{"formula": "MgGa₂ZnBa", "sg": "#119", "xc": "GGA-PBEsol", "formation energy [eV/atom]": -0.34}
{"formula": "Hf4C", "sg": "Pm-3m", "xc": "MS-PBEl", "volume [Å³/atom]": 18.7}
{"formula": "ZnSiN₂", "sg": "#166", "case": "4 GPa", "xc": "GGA-PBEsol", "remark": "doubtful", "lattice thermal conductivity along the c axis at 300 K [W/(m K)]": 7.050}
{"formula": "FeSc₅Te₆", "sg": "#162", "xc": "r²SCAN", "volume [Å³/atom]": 25.2}
{"formula": "K₄HCl₂Br", "sg": "#10", "xc": "r²SCAN", "density [g/cm³]": 2.057, "mean distance to the nearest neighbour [Å]": 3.108, "lattice constant a [Å]": 7.695, "lattice constant b [Å]": 4.445, "lattice constant c [Å]": 7.711, "β of the conventional cell [°]": 109.4}
{"formula": "GeAlSbSe", "sg": "#156", "xc": "SevenNet-l3i5+D3(BJ) (machine-learned potential)", "volume [Å³/atom]": 27.2}
{"formula": "cubic Ca₂Si", "case": "+1.5% [001] uniaxial strain", "xc": "PET-MAD-S 1.6 (machine-learned potential)", "volume [Å³/atom]": 30.8}
{"formula": "SrCaAl4O8", "sg": "F-43m", "xc": "GGA-PBEsol", "electron effective mass [m_e]": 0.35}
{"formula": "CuYP", "sg": "#187", "xc": "HISS", "density of states within about 0.2 eV of the Fermi level [states/eV per atom]": 0.350, "mean Fermi velocity [10⁵ m/s]": 5.620, "shear modulus (Hill average) [GPa]": 81.43, "Young's modulus (Hill average) [GPa]": 198.1, "elastic constant C11 [GPa]": 249.6, "elastic constant C12 [GPa]": 87.19}
{"formula": "LuNa₃O₃", "sg": "#221", "xc": "DFT-LDA", "formation energy [eV/atom]": -2.34}
{"formula": "Cu₂MgSiS₄", "sg": "#121", "case": "biaxial ε∥ = +2.25%, (001) plane", "xc": "r²SCAN", "lowest optical phonon at the zone centre (negative if imaginary) [cm⁻¹]": 86.18, "mean electronic relative permittivity": 6.057, "long-wavelength refractive index (mean over directions)": 2.461, "birefringence (extraordinary less ordinary index)": 0.042}
{"formula": "Mg₄SrO₅", "sg": "#12", "xc": "GGA-PBEsol", "mean electronic relative permittivity": 3.534, "long-wavelength refractive index (mean over directions)": 1.880}
{"formula": "CdLi₂I₄", "sg": "#65", "xc": "r²SCAN", "remark": "doubtful", "hole mass (harmonic mean over directions) [m_e]": 0.997}
{"formula": "SrZn5", "sg": "P6/mmm", "xc": "HISS", "theoretical band gap [eV]": 0.00}
{"formula": "Cu2SnTe3", "sg": "Imm2", "case": "at 6 GPa", "xc": "PET-OMat-S (machine-learned potential)", "volume [Å³/atom]": 26.5}
{"formula": "In₂AgCa₃", "sg": "#123", "xc": "HISS", "density of states within about 0.4 eV of the Fermi level [states/eV per atom]": 0.427}
{"formula": "AlCuIrZr", "sg": "#216", "xc": "r²SCAN", "elastic constant C44 [GPa]": 42.62, "Poisson's ratio (Hill average)": 0.407, "longitudinal speed of sound in a polycrystal [km/s]": 4.757, "transverse speed of sound in a polycrystal [km/s]": 1.884, "elastic Debye temperature [K]": 254.7}
{"formula": "ZrSi₄C₅", "sg": "#82", "xc": "GFN1-xTB (tight binding)", "elastic constant C33 [GPa]": 262.1, "elastic constant C44 [GPa]": 104.8, "Poisson's ratio (Hill average)": 0.311, "longitudinal speed of sound in a polycrystal [km/s]": 8.967, "transverse speed of sound in a polycrystal [km/s]": 4.692, "elastic Debye temperature [K]": 681.0}
{"formula": "InAlSc₂O₆", "sg": "#14", "xc": "MACE-MPA-0+D3(BJ) (machine-learned potential)", "formation energy [eV/atom]": -3.08}
{"formula": "Sn₂Ir₂Zn", "sg": "#164", "xc": "GGA-PBEsol", "resistivity at 300 K [μΩ cm]": 17.9}
{"formula": "InGa5As6", "sg": "P3m1", "xc": "HSE", "theoretical band gap [eV]": 0.85}
{"formula": "Al₃PAs₂", "sg": "#186", "xc": "GGA-PBEsol", "lowest optical phonon at the zone centre (negative if imaginary) [cm⁻¹]": 44.93, "mean electronic relative permittivity": 9.119, "mean lattice thermal conductivity at 300 K [W/(m K)]": 39.57, "lattice thermal conductivity across the c axis at 300 K [W/(m K)]": 45.04, "lattice thermal conductivity along the c axis at 300 K [W/(m K)]": 28.63, "mean lattice thermal conductivity at 300 K with a single isotope of each element [W/(m K)]": 39.57}
{"formula": "Ga₃La", "sg": "#59", "xc": "HSE", "volume [Å³/atom]": 21.7}
{"formula": "MgMn₄Nb", "sg": "#216", "xc": "DFT-LDA", "density of states within about 0.2 eV of the Fermi level [states/eV per atom]": 1.444, "largest spin moment on one atom [μB]": 0.000, "spin polarisation near the Fermi level [%]": -4.36}
{"formula": "orthorhombic InLaO₃", "sg": "#62", "case": "-1.5% [100] uniaxial strain", "experiment": "unstrained InLaO3 (perovskite, Pnma): static permittivity = 39", "xc": "GGA-PBEsol", "static dielectric constant": 26.5}
{"formula": "InYSSe", "sg": "#160", "xc": "GGA-PBEsol", "elastic constant C13 [GPa]": 23.96, "elastic constant C33 [GPa]": 66.74, "elastic constant C44 [GPa]": 15.43, "Poisson's ratio (Hill average)": 0.284, "longitudinal speed of sound in a polycrystal [km/s]": 3.579, "transverse speed of sound in a polycrystal [km/s]": 1.966}
{"formula": "MgHg2Te3", "sg": "Cmc21", "xc": "GW (G₀W₀@PBEsol)", "theoretical band gap [eV]": 0.84}
{"formula": "OsLiCl₆", "sg": "#2", "xc": "GGA-PBEsol", "bulk modulus [GPa]": 18}
{"formula": "In₂ZnTe₄", "sg": "#111", "experiment": "In2ZnTe4 (phase not stated): smallest direct gap = 1.9 eV (85 K, unpolarized, reflection)", "xc": "GGA-PBEsol", "theoretical smallest direct gap [eV]": 0.749}
{"formula": "YTeF", "sg": "#166", "xc": "r²SCAN", "lowest optical phonon at the zone centre (negative if imaginary) [cm⁻¹]": 29.97}
{"formula": "Pb3C2Ge", "sg": "Imm2", "xc": "r²SCAN", "density of states within about 0.2 eV of the Fermi level [states/eV per atom]": 0.161}
{"formula": "BaWO4", "sg": "I41/amd", "xc": "GGA-PBEsol", "transverse speed of sound in a polycrystal [km/s]": 1.651, "elastic Debye temperature [K]": 208.0}